Simulation summary

The reaction AsH3(g) → AsH2* + H* (dissociative adsorption; AsH2 goes to the Ga atom and H to the As atom) at two bonded surface atoms (bare Ga and bare As) on bare (110) face of GaAs with +3.0% strain parallel to the surface (1.44 nm² cell) was studied in r2SCAN+rVV10, where its d(As-Ga) of the new bond, product equals 2.43 Å and its d(H-As) of the new bond, product equals 1.51 Å.